DFT results

An O atom (neighbours Ga at 1.85 Å (which has 3 O), Ga at 1.86 Å (5 O), Zn at 2.00 Å (4 O); 2.99 Å from the defect) at an O vacancy (charge +1; the missing O was bonded to 1 In and 2 Ga; nearest metals Ga at 1.7 Å, In at 2.2 Å, Ga at 2.5 Å, Zn at 3.0 Å and Ga at 3.5 Å) in reduced-density amorphous InGaZnO4 (ρ = 5.53 g cm⁻³) was studied in DFT-r2SCAN (remark: not checked against measurements; a learned potential made the glass; it may ionize in a larger cell; this form is never the stable one in HSE06), where its A_iso(¹⁷O) equals -49.4 MHz, its ¹⁷O hyperfine tensor eigenvalue closest to zero equals -38.5 MHz, its oxygen-17 principal hyperfine parameter A of intermediate magnitude equals -38.8 MHz and its largest-magnitude ¹⁷O A-tensor principal component equals -71.0 MHz.